crystal & system & functional & remark & shortest bond from adsorbate Cl to surface Ta [angstrom] & largest Si-Cl bond length change upon adsorption [angstrom] \\
\hline
SiMe3Cl adsorbed on bare cubic TaN(100), distorted & coverage 0.65 × 10¹⁴ cm⁻², molecular state & r²SCAN+rVV10 & the thin slab distorts; the surface is metastable, as it has a lower form; at best metastable, as a reacted form is lower in r2SCAN+rVV10 & 2.73 & 0.050 \\